DFT results

With B2GP-PLYP-D3(BJ)//ωB97X-D3(BJ), we obtain for the gas-phase ion-pair formation e⁻ + InMe2(OH2) → InMe2⁻ + H2O⁺ + e⁻ (remark: not checked against measurements) a 0 K thermochemical threshold energy of 11.52 eV.
Calculations on the reaction SeH(NCO)(g) + e⁻ → Se(NCO)⁻(g) + H(g) with B2GP-PLYP-D3(BJ)//ωB97X-D3(BJ) (remark: not checked against measurements) yield a 0 K thermochemical threshold energy of 0.34 eV.
With r2SCAN-D4//ωB97X-D3(BJ), we obtain for the gas-phase dissociative electron attachment e⁻ + BCl2(NSi2H6) → BCl(NSi2H6) + Cl⁻ (remark: not checked against measurements) a 0 K thermochemical threshold energy of 1.40 eV.
With PBE0-D3(BJ)//ωB97X-D3(BJ), we obtain for the gas-phase dissociative ionization e⁻ + Ta(NtBu)F → Ta(NtBu)⁺ + F + 2 e⁻ (remark: not checked against measurements; a ground state's spin is unsure) a 0 K thermochemical threshold energy of 12.86 eV.
Calculations on the gas-phase dissociative electron attachment e⁻ + InH2(NEt2) → InH2 + NEt2⁻ with B2GP-PLYP-D3(BJ)//ωB97X-D3(BJ) (remark: not checked against measurements) yield a 0 K thermochemical threshold energy of 2.08 eV.
Calculations on the gas-phase dissociative electron attachment e⁻ + SiH3(StBu) → SiH3 + StBu⁻ with PBE0-D3(BJ)//ωB97X-D3(BJ) (remark: not checked against measurements) yield a 0 K thermochemical threshold energy of 1.59 eV.
Calculations on the gas-phase ion-pair formation e⁻ + PhEt → C8H9⁺ (SMILES C[CH]c1ccccc1) + H⁻ + e⁻ (parent molecule: ethylbenzene) with CCSD(T)//ωB97X-D3(BJ) (remark: not checked against measurements) yield a 0 K thermochemical threshold energy of 9.82 eV.
With PBE0-D3(BJ)//ωB97X-D3(BJ), we obtain for the gas-phase ion-pair formation e⁻ + SiHMeCl2 → SiHCl2⁻ + CH3⁺ + e⁻ (remark: not checked against measurements) a 0 K thermochemical threshold energy of 11.58 eV.